Q: What does GGA-PBEsol give for Y₂Sc₂Cu₄O₄Te₃Se (I4mm, #107) (remark: doubtful: the cell and its end members may not have kept one structure)?
A: The energy relative to the composition-weighted average of YScCu₂O₂Se₂ and YScCu₂O₂Te₂ in their P4mm forms is 9.360 meV atom⁻¹.